## L11 PdAg in R-3m, rhombohedral
DFT-r2SCAN results
DOS near E<sub>F</sub> (about ±0.4 eV): 0.454 states/eV per atom

## Cu<sub>2</sub>GeS<sub>3</sub> in Imm2, orthorhombic
DFT-PBEsol results
DOS near E<sub>F</sub> (about ±0.4 eV): 0.142 states/eV per atom

## HfZrMg10 in C2/m
r2SCAN+rVV10 results
DOS near E<sub>F</sub> (about ±0.4 eV): 0.593 states/eV per atom
mixing enthalpy with respect to Cmmm HfMg<sub>5</sub> and Cmmm ZrMg<sub>5</sub>: 0.335 meV/atom

## ZrTi<sub>2</sub>N<sub>3</sub> in P4/nmm, tetragonal
HISS results
DOS near E<sub>F</sub> (about ±0.4 eV): 0.278 states/eV per atom

## SrIrCd<sub>2</sub> in Cm, monoclinic
DFT-r2SCAN results
DOS near E<sub>F</sub> (about ±0.4 eV): 0.488 states/eV per atom
highest Gamma-point phonon wavenumber of the calculated cell: 179.7 cm⁻¹

## BaCaAg<sub>2</sub>Sn<sub>2</sub> in C2, monoclinic
DFT-PBEsol results
DOS near E<sub>F</sub> (about ±0.4 eV): 0.347 states/eV per atom
highest Gamma-point phonon wavenumber of the calculated cell: 164.8 cm⁻¹
mixing enthalpy with respect to Imm2 BaAgSn and Imm2 CaAgSn: 14.00 meV/atom

## GeP2 in Pa-3, at 8 GPa
DFT-HSE06 results
DOS near E<sub>F</sub> (about ±0.4 eV): 0.145 states/eV per atom

## Ti<sub>8</sub>Fe<sub>2</sub>ZnCd in I4/mmm, tetragonal
AM05 results
DOS near E<sub>F</sub> (about ±0.4 eV): 0.821 states/eV per atom